According to rVV10, Au substituting for Ag in MgY2Ag (space group Fm-3m) (1 in 8) has a near-Fermi-level density of states (DOS, window half-width ≈ 0.4 eV) of 1.076 states/eV per atom.
At the PBEsol level, Pb(Ta) in Ta2GaC MAX phase (1 in 16) shows a ΔE_sub of 5.21 eV.
At the BEEF-vdW level, tetragonal In2Cu2BiSb (space group P-4m2, tetragonal) (remark: doubtful) shows a near-Fermi-level density of states (DOS, window half-width ≈ 0.4 eV) of 0.497 states/eV per atom.
According to r2SCAN+SOC, a neutral In vacancy (next to 2 P and 2 Sb) in In6NPSb4 (space group Pmm2) (24-atom cell, from the pure elements) (remark: doubtful: it includes the strain energy of another functional's geometry) has an E_f of 3.20 eV.
According to r2SCAN+D3(BJ), monoclinic Ta2WS5Se (space group Cm, monoclinic) has a lattice parameter a of 5.712 Å, a b-axis lattice constant of 9.875 Å and a unit-cell edge length c of 6.431 Å.
At the r2SCAN+D3(BJ) level, Mg substituting for In (site 1 of 2) in Pt12PdIn3 (space group P4/mmm) (1 in 6) (remark: doubtful: it includes the strain energy of another functional's geometry) shows a ΔE_sub of -0.76 eV.
According to PBEsol, orthorhombic ordered Cd0.5Zn0.5S(100) surface (space group Pmn21, orthorhombic) (7.9 Å film) has an E_surf of 0.39 J/m².
According to rev-vdW-DF2, a neutral Br vacancy (site 3 of 4) in a sheet of Nb3Br8 (33-atom cell) (remark: doubtful) has a WF of 4.64 eV.
At the optB88-vdW level, the (001) surface of Ba4PdAu (space group C2/c) (12.7 Å film) (remark: doubtful: it includes the strain energy of another functional's geometry) shows an E_surf of 0.53 J/m².
At the r2SCAN+rVV10 level, Sc3GaAl2N6 (space group Cm) (remark: doubtful: it includes the strain energy of another functional's geometry) shows an E_form of -1.63 eV per atom.
According to r2SCAN+SOC, neutral Hf(V) in rhombohedral Hf2V3Rh (space group R-3m, rhombohedral) (24-atom cell) has a near-Fermi-level density of states (DOS, window half-width ≈ 0.4 eV) of 0.838 states/eV per atom.
According to AM05, neutral V(Au) in tetragonal AuCu2SiS4 (space group I-42m, tetragonal) (32-atom cell) (remark: doubtful: the average over energy may be far from the value at the Fermi level itself, and can even change the other way) has a near-Fermi-level density of states (DOS, window half-width ≈ 0.4 eV) of 0.581 states/eV per atom.
According to r2SCAN, neutral In(Al) (site 2 of 2) in monoclinic ScIn2Al2N5 (space group Cm, monoclinic) (30-atom cell, from the pure elements) has an E_f of 2.88 eV.
At the PET-OMat-S (machine-learned potential) level, Na(Sr) in orthorhombic CsSrCO3F (space group Amm2, orthorhombic) (1 in 4) shows a ΔE_sub of 4.36 eV.
According to r2SCAN, antiperovskite Ca3SnO (space group Pm-3m, cubic) has an E_form of -1.82 eV per atom.
According to SCAN+rVV10, orthorhombic Mg2LaPt2 (space group Fmmm, orthorhombic) has a mean atomic volume of 20.6 Å3/atom.